DFT results

## Fe4Pt3Ni in C2/m
HSE06 hybrid DFT results
remark: doubtful: it includes the strain energy of another functional's geometry
heat of formation: -0.43 eV per atom

## Al4Lu3LaO12 in Im-3m, #229
r2SCAN+rVV10 results
remark: doubtful: it includes the strain energy of another functional's geometry
heat of formation: -3.59 eV per atom

## La4SrSe5 in I4/mmm, #139
r2SCAN+rVV10+SOC results
remark: doubtful: it includes the strain energy of another functional's geometry
heat of formation: -2.28 eV per atom

## Pd2NiCo2Si10 in Immm, #71
vdW-DF-cx results
remark: doubtful: it includes the strain energy of another functional's geometry
heat of formation: -0.34 eV per atom